According to r2SCAN+rVV10, NO on fluorinated monoclinic ZrO2(-111) with 18.0 F/nm² (associative (non-dissociative) adsorption at 0.75 nm⁻²) (remark: the surface is metastable, as it has a lower form) has a distortion energy of the surface on adsorption of 0.10 eV, an E_def(adsorbate) of 0.01 eV, an adsorbate-slab interaction energy, excluding deformation energies of -0.57 eV, a nonlocal dispersion component of E_ads of -0.16 eV, a change in zero-point energy upon adsorption of 0.05 eV and a highest-frequency harmonic mode of the adsorbate of 1984 cm⁻¹. At the PBE0-D3(BJ)/SMD//B3LYP-D4 level, the aqueous-phase oxidation of SiH(GeH3)2-GeH3 (a model cluster for SiGe) with H2O2 at the Si-Ge bond (one-step oxidation, [etchant] = 1 M, 3 extra explicit H2O) (remark: this method missed its lab check; ωB97M-V's barriers for Ge and SiGe are far above those from measured etch rates) shows a Gibbs free energy barrier at 25 °C (largest rise from the reactants or any preceding minimum) of 125.5 kJ mol⁻¹ and a log10 of the per-bond transition state theory rate in s⁻¹ at 25 °C in 1 M etchant of -9.2. According to ωB97M-V/C-PCM//B3LYP-D4, the aqueous cleavage of the Si-C bond of Si(OH)2F-CH3 (a cluster model of a low-k organosilicate) by HF (3 further explicit waters, etchant at 1 mol/L, associative path) (remark: this method missed its lab check) has a Gibbs free energy barrier at 25 °C (largest rise from the reactants or any preceding minimum) of 158.7 kJ mol⁻¹ and a log10 of the per-bond transition state theory rate in s⁻¹ at 25 °C in 1 M etchant of -15.0. According to HSE06, a vacancy–hydrogen defect pair (V_O–H_i) in monoclinic HfO2 (charge -2, spin 1/2, on the O site with 4 Hf at a mean 2.20 Å, about C1 symmetry, nucleus: O with 4 Hf at 2.06 to 2.31 Å and 1 H at 2.21 Å, 4.02 Å from the atom with the most spin) has an a_iso(¹⁷O) of -7.43 MHz, an axial component of the ¹⁷O hyperfine tensor, (A∥ − A_iso)/2 of -2.83 MHz, a ¹⁷O quadrupolar coupling constant CQ of -0.81 MHz, a η of 0.79, a Voronoi atomic spin population ρ of 0.041 electrons and a Ns↑ − Ns↓ in the atom's PAW sphere of 0.001 electrons. According to r2SCAN+rVV10, a rutile-based superlattice of TiO2 and SiO2 layered parallel to the (001) plane (layers alternately 3 and 1 cation planes thick, stress-free, space group Amm2, a ≤ b in the ideal rutile setting) (remark: not checked against measurements; the cell is polar, so this may be a frozen ferroelectric's response; undoped rutile TiO2 comes out much too soft) has a P_ionic from formal oxidation states of 19.3 μC cm⁻². At the PBE0-D3(BJ) on r2SCAN+rVV10 geometries level, the reaction Si-CH3 + CH3OH → Si-OCH3 + CH4 of one molecule with one Si-CH3 bond in hydrogenated amorphous SiCN with 39 atomic percent hydrogen (simulated as Si36N22C28H54) (for one representative 1.87 Å Si–C bond, attacked Si coordinated by 1 N and 3 C, leaving C by 3 H and 1 Si, at 111°, 111° and 112° to the breaking bond) (remark: not checked against measurements; the glass is a bond-switching model) shows an energy of the molecular precursor state relative to the gas-phase molecule plus the empty glass of -0.58 eV. According to rev-vdW-DF2, the reaction CHCHCHCCHC* + O* → CCHCHCCHC* + OH* on Rh(111) (remark: this method missed its lab check) has an activation energy relative to the separately adsorbed reactants of 1.36 eV. At the HSE06 level, substitutional chlorine on the oxygen site (Cl_O) in MgAl2O4 spinel shows a shortest Cl–Al separation, defect charge +1 of 2.30 Å and a displacement of Cl from the lattice site in charge state +1 of 0.42 Å. According to r²SCAN, Cu_i in amorphous Ta2O5 (+2 charge state, average over supercells) (remark: not checked against measurements; a learned potential made the glass) has an overall barrier to travel 10 Å from the most stable position of 1.61 eV. At the HSE06 level, Si on C's site near the interface of SiO2 on the polar faces of 4H-SiC (3.0 Å into the 4H-SiC from interface 2, the C face, (000-1), of 4H-SiC against SiO2, at a site bonded to 4 Si) (remark: one site in one model; this method missed its lab check) shows an isotropic C-13 hyperfine coupling of the atom with the largest spin density, charge state -1 of 61.1 MHz. According to GGA-PBEsol, Mg at the Σ3 symmetric tilt boundary with (112) boundary plane and [1-10] tilt axis in fcc Cu (1 solute atom per 0.63 nm²) (remark: only its sign in r2SCAN was checked against measurements) has a Rice-Wang embrittlement energy per solute atom, signed negative for embrittlers and positive for cohesion enhancers, solute not redistributed after cleavage of -0.12 eV. At the r²SCAN level, an O atom (neighbours Ga at 1.84 Å (which has 4 O), Ga at 1.88 Å (5 O), In at 2.17 Å (5 O)) in a-In–Ga–Zn–O with cation ratio In:Ga:Zn = 1:3:2 (defect-free, melt-quenched sample 7) (remark: not checked against measurements; a learned potential made the glass) shows an initial-state contribution to the O 1s binding energy shift from the average over O atoms in the defect-free film of 0.26 eV.